Calculated properties

formula & symmetry & case & functional & remark & result \\
\hline
Cs$_{4}$HfSnCl$_{12}$ & #166 & - & GGA-PBEsol & doubtful & hole effective mass (harmonic mean over directions) 1.750 m0 \\
MnFeCo2 & P4mm & -1% uniaxial strain along [100] & WC & doubtful & net magnetic moment μ 0.7 Bohr magnetons per atom \\